DFT results

compound, functional, remark, lg(k_fwd/s⁻¹) at 200 °C, lg(k_fwd/s⁻¹) at 300 °C, lg(k_fwd/s⁻¹) at 400 °C, "log10(k_rev/s⁻¹) at 300 °C, per site at unit coverages"
elementary step CH2CH* + * → C2H2* + H* on Ru(0001), harmonic transition-state theory on r²SCAN+rVV10//rev-vdW-DF2, the same calculation in rev-vdW-DF2 missed its lab check on barriers, 9.5, 10.1, 10.6, 4.0
the reaction cyclo[CCHCH2CHCHCHCH2CH]* → cyclo[CCCH2CHCHCHCH2CH]* + H* on Rh(111), harmonic transition-state theory on optB88-vdW//rev-vdW-DF2, the same calculation in rev-vdW-DF2 missed its lab check on barriers, 8.8, 9.5, 10.1, 8.0